With MACE-MPA-0 (machine-learned potential), we obtain for AgCo₄MnTe₈ (F4̄3m, #216) a mean atomic volume of 23.4 Å³ per atom. Calculations on Hf3TiNi2Si4 (Amm2) with HISS yield a mean atomic volume of 14.9 Å³ per atom. With DFT-r2SCAN, we obtain for Li2CdSiSe4 (I-42m) a mean atomic volume of 23.9 Å³ per atom. Calculations on TiZr8 (P6/mmm) with DFT-PBEsol yield a mean atomic volume of 21.5 Å³ per atom. With DFT-PBEsol, we obtain for Zn₂Si₂Bi₃P (P1, #1) a mean atomic volume of 26.7 Å³ per atom. Calculations on Ba₂LaRuS₂O₄ (I4/mmm, #139) with DFT-PBEsol (remark: not the ground state) yield a mean atomic volume of 18.9 Å³ per atom. Calculations on Ti₂Cu₃NiAl₂ (Pn3̄m, #224) with DFT-PBEsol yield a mean atomic volume of 13.0 Å³ per atom. With MACE-MPA-0 (machine-learned potential), we obtain for Fe₄PdPt₄ (I4/mmm, #139) a mean atomic volume of 14.3 Å³ per atom.